* wurtzite GaN (P63mc), defect pair of a substitutional Sc impurity at the Ga site and the N self-interstitial, charge +1, Cs symmetry, local vibrational mode: the 2nd highest of 2, in a phonon gap: r²SCAN (remark: its lab check passed, but had no case like this) ν_harm(¹⁵N) − ν_harm(¹⁴N) for isotopic substitution of the defect N -4.5 cm^-1, change in harmonic vibrational wavenumber when one ¹⁴N lying 1.26 Å from the defect's nitrogen is replaced by ¹⁵N -4.5 cm^-1